First-principles data

At the r2SCAN+rVV10 level, HgZn6O7 (R3) shows a B0 of 144 GPa.
At the DD-RSH-CAM level, Ge3Si3AsN7 (P31c) shows a theoretical Eg (DD-RSH-CAM) of 4.44 eV.
At the r2SCAN meta-GGA level, a (211) slab of YPd6Sn (Fm-3m) shows a surface formation energy of 1.53 J/m^2.
At the r2SCAN meta-GGA level, BaGe (barium monogermanide) (P21/c) shows a B0 of 32 GPa.
According to r2SCAN meta-GGA, Lu2CrO6 (C2/c) has an E_f of -2.94 eV per atom.
According to r2SCAN meta-GGA, Ti2PSe2 (P63/mmc) has an E_f of -1.29 eV per atom.
At the r2SCAN+rVV10 level, SiTe4O4F20 (I-4) shows an E_f of -2.18 eV per atom.
At the r2SCAN meta-GGA level, a (101) slab of BaVO3Br (Pnma) shows a surface formation energy of 0.21 J/m^2.
At the r2SCAN meta-GGA level, RuIr3O8 (Immm) shows a theoretical density of 10.55 g/cm^3, an energy relative to competing phases of -1 meV atom⁻¹, a cohesive energy of 5.22 eV per atom and a N(EF) of 0.42 per eV per atom.
At the r2SCAN meta-GGA level, the (211) surface of Ta4WGe3 (I4/mcm) shows a surface formation energy of 2.08 J/m^2.
According to HSEsol, Ba12Zn12ZrSnS28 (I4/m) has a theoretical direct band gap of 2.58 eV, a theoretical Eg (with SOC) of 2.48 eV, a theoretical density of 4.58 g/cm^3 and an energy relative to competing phases of 14 meV atom⁻¹.
According to r2SCAN meta-GGA, RbAgHfSeS2 (P21/m) has an atomic volume of 25.3 Å³/atom.